Formula  Case  Method  Remark  Result
*SiFI3 → *SiI3 + *F on CoSi2(111) (Si-terminated)  -  RPBE//rev-vdW-DF2  not checked against measurements  surface reaction energy ΔE, each adsorbate in its own cell -0.51 eV
surface with Miller indices (-111) of ZrO2 in its monoclinic P21/c structure  with water at a chemical potential of -1.5 eV from a free molecule's energy at 0 K, lowest termination found  r2SCAN+rVV10  this method missed its lab check  surface energy 1.34 J/m²
amorphous InGaZnO_x (In/Ga/Zn molar ratio 2/3/1)  In atom (neighbours O at 2.12, 2.15, 2.17, 2.21 and 2.38 Å; H at 2.08 Å; nearest metal Ga at 2.92 Å; 2.08 Å from the defect) at an O vacancy holding one H (charge 0; as H on metal; the missing O was bonded to 2 In, 1 Ga and 1 Zn; nearest metals In at 1.9 Å, In at 2.0 Å, In at 2.6 Å, In at 2.8 Å and Ga at 3.4 Å)  HSE06 on r2SCAN geometries  not checked against measurements; a learned potential made the glass; this method's Ga and In couplings were 30 to 70% too small in two measured radicals; the isotropic part lacks core polarization; this form is never the stable one in HSE06  isotropic hyperfine constant A_iso of ¹¹⁵In 37.7 MHz; ¹¹⁵In A-tensor principal value (smallest by absolute value) 36.7 MHz; A_mid(¹¹⁵In) (hyperfine principal value of intermediate magnitude) 36.8 MHz; ¹¹⁵In A-tensor principal value (largest by absolute value) 39.6 MHz
precursor complex in the gas-phase ligand metathesis of Ni(CH2CHCH2)2 with Zn(C2H5)2 giving Ni(CH2CHCH2)(C2H5) and Zn(CH2CHCH2)(C2H5)  spin-zero state  PBE0-D3(BJ)//ωB97X-D3(BJ)  not checked against measurements  ΔH(298 K) relative to separated reactants -14.3 kJ/mol
H_i defect in amorphous In-Ga-Zn oxide, cation ratio In:Ga:Zn = 3:1:1  simulation cell of 168 atoms, sample ID 8  r²SCAN  a learned potential made the glass; not checked against measurements; the RPA puts such levels lower in energy  Ec − E(+1/-1) between the ground-state sites of the two charge states (q = -1: hydride only) -1.47 eV
bixbyite In2O3  O–Ga complex (O_i–Ga_In), charge +2, on the In site with 6 O at 2.13 to 2.23 Å, atom: Ga with 5 O at 1.89 to 2.01 Å, part of the defect  r2SCAN ΔSCF  such values missed their lab check, which had only other elements  Ga 2p BE shift referenced to the gallium-on-indium defect with charge 0 1.31 eV; initial-state Ga 2p binding-energy shift with respect to the Ga_In defect with charge 0 1.34 eV; core-hole screening contribution to the Ga 2p binding-energy shift with respect to substitutional Ga_In with charge 0 -0.03 eV
monoclinic As2Se3  interstitial Na atom  r2SCAN+rVV10  this charge state isn't settled  Bader charge on Na for defect charge state q = -1 0.83 e
clean Ru(0001) surface  reaction RuO4 → RuO4* (between the inhibitors) at a full inhibitor layer of CF3COOH (bound by CF3COOH → C2O2F3* + ½ H2; 6.3 per nm²), 1.57 nm² periodic slab, gas held at 10 Pa  transition-state theory on rev-vdW-DF2//r2SCAN+rVV10  not checked against measurements; from a constrained structure, not a true saddle; the inhibitors move aside, over an unknown barrier; the top may be a constrained point on the way into the layer; with estimated vibrations  base-10 logarithm of the per-site net rate in s⁻¹ at 150 °C, assuming no competing reactions -35.9; base-10 logarithm of the per-site net rate in s⁻¹ at 250 °C, assuming no competing reactions -28.9; base-10 logarithm of the per-site net rate in s⁻¹ at 350 °C, assuming no competing reactions -24.2